Calculated properties

compound, symmetry, case, functional, remark, effective mass of electrons [m0], measured
AlInGa2S6, R3, -, LDA, -, 0.12, -
BaAl2ZrO6, I-42m, -, GGA-PBEsol, -, 2.02, -
trigonal Hf2TiS6, P-3m1, -, PBE+D3(BJ), doubtful: the gap is so narrow that the bands may be inverted, 0.83, -
wurtzite zinc monoxide, P6_3mc, -, r²SCAN, -, 0.19, "electron mass = 0.23 m_e (wurtzite, band mass, high-frequency limit, cyclotron resonance)"
trigonal Al3P2As, P3m1, -, GGA-PBEsol, -, 0.32, -
tetragonal TeSe2, P4_32_12, (110) in-plane biaxial strain of +2%, GGA-PBE, -, 0.27, -
wurtzite boron monophosphide, -, (0001) in-plane biaxial strain of -1%, GFN1-xTB (tight binding), -, 0.54, "unstrained BP (zincblende, F-43m): electron mass = 0.67 m_e (300 K)"
hexagonal TiSiC2, P6_3mc, "-3% equibiaxial strain in (0001), other strain components zero", GGA-PBEsol, -, 0.30, -
KTaO3, Pm-3m, -3% biaxial strain in the (001) plane, GGA-PBE, -, 0.39, "unstrained KTaO3 (perovskite, Pm-3m): electron mass = 0.69 m_e"
orthorhombic magnesium silicon nitride, Pna2_1, (100) in-plane biaxial strain of -3%, GGA-PBEsol, -, 0.37, -
hexagonal Al4N3P, P-6m2, -, r²SCAN+D3(BJ), -, 0.26, -
orthorhombic BN (boron nitride), Fmm2, [100] axis strained uniaxially by +1.2%, rVV10, -, 0.48, -